Q: What does r²SCAN+rVV10 with PBEsol's Born charges and ε∞ give for anatase TiO2 with 2 Er for Ti and 1 O vacancy in 16 formula units (lowest arrangement found, stress-free, space group P1, the ideal anatase cell's axes a ≤ b, single domain at 0 K and fixed strain) (remark: this method missed its lab check; the anatase cell is probably only metastable; functionals disagree on whether it's polar; the cell is polar, so this may be a frozen ferroelectric's response)?
A: The lowest principal value of the static dielectric constant κ is 23.7, the intermediate principal static relative permittivity is 47.6 and the largest principal static dielectric constant is 58.0.

Q: What does r²SCAN+rVV10 with PBEsol's Born charges and ε∞ give for a TiO2/SnO2 superlattice (rutile phase, (110) stacking) (1 and 1 cation planes in turn, stress-free, space group Pm, the ideal rutile cell's axes a ≤ b, single domain at 0 K and fixed strain) (remark: this method missed its lab check; the cell is polar, so this may be a frozen ferroelectric's response; undoped rutile TiO2 comes out much too soft)?
A: The lowest principal value of the static dielectric constant κ is 20.0, the intermediate principal static relative permittivity is 22.8 and the largest principal static dielectric constant is 109.

Q: What does DFT-PBEsol give for TiO2 (anatase, 8 f.u. cell, 2 Ce in place of Ti) (single SQS, relaxed to zero stress, space group P-1, ideal anatase axes with a ≤ b, single domain at 0 K and constant strain) (remark: the same calculation in r2SCAN+rVV10 missed its lab check; the anatase cell is partly reconstructed)?
A: The lowest principal value of the static dielectric constant κ is 30.1, the intermediate principal static relative permittivity is 33.5 and the largest principal static dielectric constant is 91.3.

Task: estimate the DFT-PBEsol result for rutile TiO2 with 2 Sc_Ti and 1 V_O per 8-f.u. cell (coherent (101) epitaxy on MoO2, most stable of the configurations tested, P1, ideal rutile setting, single-domain state at 0 K, strain held fixed) (remark: the same calculation in r2SCAN+rVV10 missed its lab check; undoped rutile TiO2 comes out much too soft).
Answer: lowest principal value of the static dielectric constant κ 18.1, intermediate principal static relative permittivity 40.1 and largest principal static dielectric constant 78.5

Q: What does DFT (LDA) give for rutile TiO2 with 2 Al_Ti and 1 V_O per 8-f.u. cell (lowest-energy configuration found, (110) film under +2% biaxial strain, space group Cm, ideal rutile axes with a ≤ b, single domain at 0 K and constant strain) (remark: the same calculation in r2SCAN+rVV10 missed its lab check; the cell is polar, so this may be a frozen ferroelectric's response; undoped rutile TiO2 comes out much too soft)?
A: The lowest principal value of the static dielectric constant κ is 44.5, the intermediate principal static relative permittivity is 47.8 and the largest principal static dielectric constant is 88.6.

Q: What does r²SCAN+rVV10 with PBEsol's Born charges and ε∞ give for rutile TiO2 with 2 Al_Ti and 1 V_O per 16-f.u. cell (lowest arrangement found, (110) film at -1% biaxial strain, space group Fmm2, the ideal rutile cell's axes a ≤ b, single domain at 0 K and fixed strain) (remark: this method missed its lab check; the rutile cell can't hold a distortion that may lower it; functionals disagree on how polar it is; for one orientation of the dopants; the cell is polar, so this may be a frozen ferroelectric's response; undoped rutile TiO2 comes out much too soft)?
A: The lowest principal value of the static dielectric constant κ is 43.7, the intermediate principal static relative permittivity is 105 and the largest principal static dielectric constant is 192.

Q: What does DFT (LDA) give for a (111) superlattice of perovskite SrTiO3 and SrHfO3 (2 and 2 cation planes in turn, stress-free, space group Pc, pseudocubic axes a ≤ b ≤ c, single domain at 0 K and fixed strain) (remark: the same calculation in r2SCAN+rVV10 missed its lab check; omits the quantum motion that keeps real SrTiO3 non-polar)?
A: The lowest principal value of the static dielectric constant κ is 57.0, the intermediate principal static relative permittivity is 81.1 and the largest principal static dielectric constant is 99.3.

Q: What does DFT (LDA) give for rutile TiO2 with 2 In_Ti and 1 V_O per 8-f.u. cell (single-domain Imm2 phase, lowest-energy configuration sampled, clamped at its stress-free lattice, 0 K, parent rutile axes ordered a ≤ b) (remark: the same calculation in r2SCAN+rVV10 missed its lab check; undoped rutile TiO2 comes out much too soft)?
A: The lowest principal value of the static dielectric constant κ is 16.2, the intermediate principal static relative permittivity is 31.7 and the largest principal static dielectric constant is 52.4.